According to r2SCAN+rVV10, a shorted FeCAP made of (001)-oriented Pca21 Hf0.5Zr0.5O2 and Mo(110) electrodes (8 cation planes thick, ordered alloy, bcc Mo strained to fit the film, abrupt single-domain model, polarization counted from cubic fluorite, with Zr in place of all the outermost cations at its top interface, polarized away from the top interface, at the interface that the polarization points away from) (remark: not checked against measurements) has an areal density of O(film)–Mo(electrode) contacts of 17.7 per nm², a shortest O(film)–Mo(electrode) distance of 2.06 Å, an average O(film)–Mo(electrode) contact distance of 2.16 Å, an areal density of Zr(film)–Mo(electrode) contacts of 27.8 per nm², a shortest Zr(film)–Mo(electrode) distance of 2.99 Å and an average Zr(film)–Mo(electrode) contact distance of 3.41 Å.